{"formula": "BiNiSb", "sg": "#31", "case": "Mössbauer hyperfine parameters of 121Sb", "xc": "r2SCAN", "Sb IS vs. InSb [mm/s]": -0.89, "nuclear quadrupole coupling constant of antimony [mm/s]": -5.16, "electric field gradient V_zz at Sb [×10²¹ V/m²]": 11.8, "asymmetry parameter of the electric field gradient at Sb": 0.30}
{"formula": "C6H4B2O4", "sg": "#61", "xc": "r2SCAN+rVV10", "⟨V_Bader⟩(C) [Å^3]": 9.6, "⟨V_Bader⟩(H) [Å^3]": 9.2, "⟨V_Bader⟩(B) [Å^3]": 2.3, "⟨V_Bader⟩(O) [Å^3]": 14.7}
{"formula": "Ba3Rh7B2", "sg": "R-3m", "xc": "r2SCAN", "shear modulus of elasticity [GPa]": 42.1, "modulus of elasticity [GPa]": 112, "Poisson ratio (ν)": 0.33, "density [g/cm^3]": 9.14, "bulk modulus under hydrostatic loading [GPa]": 113, "universal anisotropy factor A_U": 0.82}
{"formula": "Fe", "sg": "#63", "xc": "r2SCAN", "Fe 3d partial density of states at the Fermi level per eV per Fe atom": 0.64}
{"formula": "Mg3Sr2Si4", "sg": "#12", "xc": "r2SCAN", "Im ε_inter at ħω = 0.5 eV": 24, "Im ε_inter at ħω = 0.75 eV": 18, "Im ε_inter at ħω = 1 eV": 13, "Im ε_inter at ħω = 1.25 eV": 13, "Im ε_inter at ħω = 1.5 eV": 12, "Im ε_inter at ħω = 2 eV": 14}
{"formula": "Sn2Au6Ag", "sg": "#12", "xc": "r2SCAN", "mean interband ε″ (800–2500 nm)": 55}
{"formula": "Pt3RuNi4", "sg": "#12", "xc": "r2SCAN", "density of states at the Fermi level [per eV per atom]": 1.19}
{"formula": "Ce2Cl5F2", "sg": "Cmmm", "xc": "r2SCAN+U", "Ce local moment [μ_B]": 0.52}
{"formula": "BaRb2P2O6", "sg": "#12", "xc": "r2SCAN", "hole mass parallel to the c-axis [m0]": 1.1, "effective mass of holes in the b direction [m0]": 1.9, "m_h* normal to the bc plane [m0]": 9.7}
{"formula": "PmTl3Sb2S6", "sg": "#12", "xc": "r2SCAN+rVV10", "remark": "4f levels left out", "E_hull [meV atom⁻¹]": 28, "density [g/cm^3]": 6.34, "SOC-corrected formation energy [eV atom⁻¹]": -0.782}
{"formula": "Ga3MgBa", "sg": "#119", "xc": "r2SCAN", "absolute value of the nuclear quadrupole coupling constant of magnesium [MHz]": 6.69, "frequency of the uppermost Mg NQR line [MHz]": 2.01}
{"formula": "Mo3V", "sg": "#71", "xc": "r2SCAN", "Mo–Mo nearest-neighbor distance [angstrom]": 2.69, "closest V–Mo contact distance [angstrom]": 2.69}
{"formula": "Fe5MnTa6", "sg": "#71", "xc": "r2SCAN", "mean atomic volume [Å^3/atom]": 14}
{"formula": "IrRuLa2B2N2", "sg": "#115", "xc": "r2SCAN", "density of states at the Fermi level [per eV per atom]": 0.30}
{"formula": "Al8Mn4Ca", "sg": "#139", "xc": "r2SCAN", "average QTAIM charge of Ca [e]": 1.32, "average QTAIM charge of Mn [e]": -0.84, "average QTAIM charge of Al [e]": 0.26}
{"formula": "C6H3B3F9K3", "sg": "#2", "xc": "r2SCAN+rVV10 shifted to the HSE06 gap", "n_∞": 1.54, "electronic contribution to the dielectric constant": 2.37, "n at 589 nm": 1.56, "optical anisotropy Δn in the long-wavelength limit": 0.160, "optical anisotropy Δn (589 nm)": 0.180, "Abbe number V_d": 35}